Simulation summary

Calculations on a neutral V$_{Al}$ center (site 1 of 4) in Al$_9$Ti$_2$W (space group P4/mmm, #123) (24-site supercell, all Δμ = 0 relative to the elemental phases) with PET-MAD-S 1.6 (machine-learned potential) yield a defect formation energy of 0.86 eV.